Computed values

When C6H6 adsorbed on Mo(321) is calculated with RPBE//rev-vdW-DF2 (remark: the same calculation in rev-vdW-DF2 missed its lab check), the adsorption energy (negative if bound) is -0.96 eV and the formation energy (against CH4(g) and H2(g)) is 6.04 eV.
When the breakup of surface-bound CNH₂ into adsorbed NH₂ and a C adatom on the ruthenium/silicon-terminated (110) face of RuSi with the CsCl crystal structure is calculated with harmonic transition-state theory on RPBE//rev-vdW-DF2 (remark: the surface itself rearranges; a lower minimum than the products' lies just after the saddle), the log10 of the backward rate constant in s⁻¹ (300 °C, per site at unit coverages) is 6.5.
We ran LAK on r2SCAN geometries on an O atom (bonded to 2 In and 1 Ga; 3.16 Å from the defect) at an O vacancy holding one H (charge +1; as H on metal; the missing O was bonded to 2 In and 1 Ga; nearest metals In at 2.0 Å, In at 2.2 Å, Ga at 2.9 Å, Ga at 3.1 Å and Zn at 3.2 Å) in amorphous InGaZnO4 of low density (5.53 g/cm³) (remark: such values missed their lab check; a learned potential made the glass) and found that its quadrupole coupling C_Q of ¹⁷O is 5.15 MHz.
We ran detailed balance with unit sticking on r2SCAN+rVV10//rev-vdW-DF2 on the cyclo[CH₂CH₂CH₂CH₂CH₂CH₂CHCH] surface species on rhodium (111) (remark: the same calculation in rev-vdW-DF2 missed its lab check on binding energies; the slab's lower magnetic state isn't used) and found that its log10 of the desorption rate constant in s⁻¹ (200 °C) is -3.6, its log10 of the desorption rate constant in s⁻¹ (300 °C) is 0.1 and its log10 of the desorption rate constant in s⁻¹ (400 °C) is 2.6.
We ran ωB97M-V/SMD//B3LYP-D4 on the aqueous oxidation of the Ge-Ge bond of GeF3-GeH3 (a cluster model of germanium) by HO2⁻ (3 further explicit waters, etchant at 1 mol/L, multistep oxidation) (remark: this method missed its lab check) and found that its Gibbs energy of the fifth intermediate relative to the separated reactants (adduct, 25 °C) is 8.2 kJ/mol, its Gibbs energy of the sixth transition state relative to the separated reactants (Ge-O forms, Ge-Ge breaks and Ge-O breaks, 25 °C) is 21.7 kJ/mol, its Gibbs energy of the sixth intermediate relative to the separated reactants (with the bond broken and nothing in its place, 25 °C) is -67.5 kJ/mol and its Gibbs energy of the product complex relative to the separated reactants (25 °C) is -433.2 kJ/mol.
When a C-on-N substitution complexed with the H interstitial (C_{N}–Hᵢ) in sinoite (disilicon dinitride oxide) (charge -1, spin 1/2, about C1 symmetry, nucleus: O with 2 Si at 1.60 to 1.64 Å, 2.34 Å from the atom with the most spin) is calculated with PBEsol on HSE06 geometries (remark: this charge is never the stable one), the isotropic ¹⁷O hyperfine coupling a is -41.7 MHz, the axial ¹⁷O hyperfine coupling b (A∥ = a + 2b) is -8.01 MHz, the quadrupole coupling eQVzz/h of ¹⁷O is -4.95 MHz and the net spin on the atom (in its Voronoi cell) is 0.052 electrons.
We ran PBE0-D3(BJ) on the gas-phase reaction TiCl2(OiPr)2 → TiCl2(OiPr) + OiPr (remark: not checked against measurements) and found that its bond dissociation enthalpy at 298 K is 386.4 kJ/mol and its reaction entropy at 298 K and 1 bar is 200 J/(mol K).
When the gas-phase dissociation GeCl2(py)⁺ → GeCl2 + pyridine⁺ (py: pyridine) is calculated with ωB97M-V//ωB97X-D3(BJ) (remark: not checked against measurements), the dissociation energy at 0 K is 2.01 eV.
When substrate-free 1L 2H-MoSe₂ with one Ag adatom is calculated with HSE, the highest stable charge is 1 e and the lowest stable charge is 0.00 e.
When a two-atom system of uncharged Ti and Se in free space (most stable electronic state found, plus sign indicates excess positive charge on the Se side) is calculated with scalar-relativistic r2SCAN, the dipole moment (0.25 Å apart) is 2.44 D, the dipole moment (0.3 Å apart) is 0.85 D, the dipole moment (0.35 Å apart) is 0.11 D, the dipole moment (0.4 Å apart) is -1.83 D, the dipole moment (0.45 Å apart) is -3.67 D and the dipole moment (0.5 Å apart) is -3.93 D.
When the Holt IDB on the (101̄0) plane of silicon carbide (P6₃mc, No. 186) (after in-plane rigid-body translation from the ideal structure, repeat period 30 Å) is calculated with r²SCAN (remark: not checked against measurements; a shift away from the gap comes only from the repetition), the calculated band gap narrowing is 0.655 eV, the valence band edge relative to the perfect crystal's is 0.660 eV and the conduction band edge relative to the perfect crystal's is 0.005 eV.
We ran CCSD(T)//ωB97X-D3(BJ) on gaseous NbI (name: niobium monoiodide) (remark: not checked against measurements; probably a little low, as the bonds to iodine come out too short) and found that its vertical electron affinity is 1.14 eV.
We ran optB88-vdW//rev-vdW-DF2 on the reaction SiH* → H* + Si* on Si-terminated IrSi(011) (axes b < a < c) (remark: not checked against measurements) and found that its reaction energy (each species adsorbed separately) is -0.06 eV.
When H₂O₂ adsorption on OH- and H-covered Si(100)-2×1, one OH and one H per dimer, all OH on the same side of the row (0.85 intact molecules per nm²) is calculated with r2SCAN+rVV10 (remark: at best metastable, as a reacted form is lower in r2SCAN+rVV10), the deformation energy of the surface is 0.09 eV, the deformation energy of the adsorbate is 0.02 eV, the interaction energy of the deformed adsorbate and surface is -0.89 eV, the nonlocal dispersion term of the adsorption energy is -0.16 eV, the zero-point energy change on adsorption is 0.06 eV and the highest harmonic wavenumber of the adsorbate is 3691 cm-1.
When the reaction [C4H9S]* + Ru(tmm)(CO)3 → [C4H9S]Ru(tmm)(CO)2* + CO (Ru(tmm)(CO)3 = tricarbonyl(trimethylenemethane)ruthenium) at a full inhibitor layer of butanethiol (bound by BuSH → C4H9S* + ½ H2; 6.1 per nm²) on Co(0001) (clean surface) (at a gas pressure of 10 Pa, in a 1.47 nm² simulation cell) is calculated with transition-state theory on rev-vdW-DF2//r2SCAN+rVV10 (remark: not checked against measurements; from a constrained structure, not a true saddle; with estimated vibrations), the log10 of the rate constant of the reaction from the adsorbed state in s⁻¹ (250 °C) is -61.6.
We ran r²SCAN on Cl on O's site in amorphous In-Ga-Zn oxide (In:Ga:Zn = 4:2:3) (at an O site originally bonded to Zn at 2.08 Å, In at 2.11 Å, In at 2.18 Å, In at 2.21 Å) (remark: a learned potential made the glass; not checked against measurements; one site in one model; in a larger cell the conduction band may take its electrons) and found that its transition level below conduction band (+1/-1) is -1.04 eV.